Computed values

Q: What does r²SCAN give for CdRu deposited on a-HfO₂ (remark: a learned potential made the glass; this method failed a lab check: effective work function on HfO₂)?
A: The effective gate work function φm,eff is 3.74 eV.

Task: estimate the r²SCAN result for Mo₃Sn deposited on a-SiO₂ (remark: a learned potential made the glass).
Answer: effective gate work function φm,eff 4.09 eV, separated-electrode WF 4.35 eV and rigid work of separation 0.216 J/m^2

Q: What does r²SCAN give for Sr₃Nb deposited on a-ZrO₂ (remark: a learned potential made the glass; this method failed a lab check: effective work function on HfO₂)?
A: The effective gate work function φm,eff is 3.55 eV.

Task: estimate the r²SCAN result for CaLa deposited on a-HfO₂ (remark: a learned potential made the glass; this method failed a lab check: effective work function on HfO₂).
Answer: effective gate work function φm,eff 3.30 eV